Calculated properties

CsYS2O8 [P-3m1, trigonal] / LDA / heat of formation: -2.48 eV per atom
IrPtAl2 [P4/mmm, tetragonal] / RPA@r2SCAN / heat of formation: -0.96 eV per atom
Au3InAl2 [P4/mmm] / r2SCAN / heat of formation: -0.21 eV per atom
RuIr3 [Cmmm, orthorhombic] / vdW-DF-cx / heat of formation: -0.02 eV per atom
Cs2SrPb2Se4 [C2/m, monoclinic] / LDA / heat of formation: -1.20 eV per atom
Ti2WNi [Fm-3m, cubic] / MS-B86bl / heat of formation: -0.18 eV per atom
Tl3BiTe4 [I4/mmm, tetragonal] / OFR2 / heat of formation: -0.23 eV per atom
Mg2Si3GeO10 [P-1, triclinic] / PBEsol / heat of formation: -2.62 eV per atom
ScZrRuZn [F-43m] / AM05 / heat of formation: -0.41 eV per atom
CaMg2Cd3 [P4/mmm] / r2SCAN / heat of formation: -0.20 eV per atom
In3AlP2Sb2 [Pmm2, orthorhombic] / PET-MAD-S 1.6 (machine-learned potential) / heat of formation: -0.29 eV per atom
Ga5AlN4As2 [P3m1] / r2SCAN / heat of formation: -0.35 eV per atom
ordered AlP0.5As0.5 [R3m, rhombohedral] / r2SCAN+D3(BJ) (remark: doubtful: it includes the strain energy of another functional's geometry) / heat of formation: -0.66 eV per atom
AgSn2P3 [Cc, monoclinic] / PBEsol / heat of formation: 0.01 eV per atom
Cd2Sn2AsP2Sb [C2, monoclinic] / HSE06 (remark: doubtful: it includes the strain energy of another functional's geometry) / heat of formation: -0.12 eV per atom
LuAlB2O6 [R-3, rhombohedral] / OFR2 / heat of formation: -2.94 eV per atom
LiPt2Au9 [P-3m1, trigonal] / MACE-MPA-0 (machine-learned potential) / heat of formation: -0.10 eV per atom
HfAu2Cu [P4/mmm, tetragonal] / AM05 / heat of formation: -0.33 eV per atom
TiRuCN [R-3m, rhombohedral] / r2SCAN / heat of formation: -0.37 eV per atom
Al3B2P5 [R3m, rhombohedral] / LDA / heat of formation: -0.26 eV per atom
beta-Ti3Au [Pm-3n] / PBEsol / heat of formation: -0.41 eV per atom
Pd5AgSe [P4/mmm, tetragonal] / LDA / heat of formation: -0.12 eV per atom
W2Mo2Te5Se3 [Pm, monoclinic] / PBEsol (remark: doubtful: it includes the strain energy of another functional's geometry) / heat of formation: -0.31 eV per atom
SrSc2O4 (strontium scandate) [Ama2, orthorhombic] / r2SCAN / heat of formation: -3.42 eV per atom